[HSE06 on r2SCAN geometries] Si (Fd-3m, cubic), aluminum interstitial at the Lomer edge dislocation, Burgers vector 1/2⟨110⟩, line along ⟨110⟩, glide plane (001), core structure: 5/7 ring, one defect per 15.4 Å of line (remark: the same calculation in r2SCAN missed its lab check; the crystal between the cell's cores is strongly sheared): E_b to the dislocation (E_b > 0 attractive), E_F at midgap, q_core = -1, q_bulk = +1 = 1.45 eV, E_b to the dislocation (q = +1, E_b > 0 attractive) = 1.26 eV